Computed values

GaNaGeAs2 [R3m] by r²SCAN+rVV10 => magnetization M 0.00 μB per atom
Be3Re [Pm-3m] by PBEsol => magnetization M 0.00 μB per atom